Simulation summary

- gas-phase reaction InMe2(dmp) → InMe(dmp) + Me, dmp: 3-dimethylaminopropyl: a collision-limit estimate on ωB97M-V//PBE0-D3(BJ) (remark: not checked against measurements) upper-bound log10 k(p→∞) at 200 °C, with k in s⁻¹ -12.7, upper-bound log10 k(p→∞) at 300 °C, with k in s⁻¹ -7.3, upper-bound log10 k(p→∞) at 400 °C, with k in s⁻¹ -3.5
- fcc Ir(111)/Ir(111) interface with 12.1 × 10¹⁴ S atoms/cm² between the two sides, stack given from the bottom upwards, close-packed rows parallel, two leads in alignment: GGA-PBEsol (remark: the same calculation in r2SCAN missed its lab check; an idealized interface) separation energy per unit area at the weakest plane 0.30 J/m²